Simulation summary

- Bi2SeTe2, nanosheet: optB88-vdW (remark: doubtful) ionization potential (IP) 6.14 eV